DFT-r2SCAN predicts that RuO3 (space group P6_322) has a mean atoms-in-molecules (AIM) basin volume for Ru of 9.1 Å^3 and a mean atoms-in-molecules (AIM) basin volume for O of 10.9 Å^3. r2SCAN+rVV10 gives C10H18O10Sr (space group P-1) a mean atoms-in-molecules (AIM) basin volume for Sr of 16.4 Å^3, a mean atoms-in-molecules (AIM) basin volume for H of 4.8 Å^3, a mean atoms-in-molecules (AIM) basin volume for C of 7.0 Å^3 and a mean atoms-in-molecules (AIM) basin volume for O of 16.8 Å^3. DFT-r2SCAN gives Sc3Ni2RuGa3 (space group P-62m) a mean atoms-in-molecules (AIM) basin volume for Sc of 10.8 Å^3, a mean atoms-in-molecules (AIM) basin volume for Ni of 18.6 Å^3, a mean atoms-in-molecules (AIM) basin volume for Ru of 20.1 Å^3 and a mean atoms-in-molecules (AIM) basin volume for Ga of 17.3 Å^3. r2SCAN+rVV10 gives RbAlTe2 (space group I4/mcm) a mean atoms-in-molecules (AIM) basin volume for Rb of 26.7 Å^3, a mean atoms-in-molecules (AIM) basin volume for Al of 8.6 Å^3 and a mean atoms-in-molecules (AIM) basin volume for Te of 49.8 Å^3. DFT-r2SCAN predicts that Ca3ScSe4 (space group Cmmm) has a mean atoms-in-molecules (AIM) basin volume for Ca of 13.6 Å^3, a mean atoms-in-molecules (AIM) basin volume for Sc of 12.3 Å^3 and a mean atoms-in-molecules (AIM) basin volume for Se of 35.4 Å^3. DFT-r2SCAN gives Sr3Ir4Zn2 (space group C2/m) a mean atoms-in-molecules (AIM) basin volume for Sr of 20.0 Å^3, a mean atoms-in-molecules (AIM) basin volume for Ir of 26.7 Å^3 and a mean atoms-in-molecules (AIM) basin volume for Zn of 18.9 Å^3. r2SCAN+rVV10 predicts that SnF4 (space group P2_1/c) has a mean atoms-in-molecules (AIM) basin volume for Sn of 9.5 Å^3 and a mean atoms-in-molecules (AIM) basin volume for F of 14.4 Å^3. r2SCAN+rVV10 predicts that La6AsP2Te3 (space group C2/m) has a mean atoms-in-molecules (AIM) basin volume for La of 23.6 Å^3, a mean atoms-in-molecules (AIM) basin volume for As of 35.4 Å^3, a mean atoms-in-molecules (AIM) basin volume for P of 33.3 Å^3 and a mean atoms-in-molecules (AIM) basin volume for Te of 42.1 Å^3. r2SCAN+rVV10 predicts that C23H24Cl2CoN5O2P (space group P1) has a mean atoms-in-molecules (AIM) basin volume for Cl of 33.2 Å^3. r2SCAN+U predicts that Mn2AlO6 (space group P-31m) has a mean atoms-in-molecules (AIM) basin volume for Mn of 6.4 Å^3, a mean atoms-in-molecules (AIM) basin volume for Al of 3.3 Å^3 and a mean atoms-in-molecules (AIM) basin volume for O of 10.9 Å^3. r2SCAN+U predicts that K5Pu3O12 (space group P-62m) has a mean atoms-in-molecules (AIM) basin volume for K of 18.8 Å^3, a mean atoms-in-molecules (AIM) basin volume for Pu of 14.5 Å^3 and a mean atoms-in-molecules (AIM) basin volume for O of 16.2 Å^3. DFT-r2SCAN predicts that Mg4Cu2Zn (space group R-3m) has a mean atoms-in-molecules (AIM) basin volume for Mg of 7.3 Å^3, a mean atoms-in-molecules (AIM) basin volume for Cu of 34.3 Å^3 and a mean atoms-in-molecules (AIM) basin volume for Zn of 24.9 Å^3.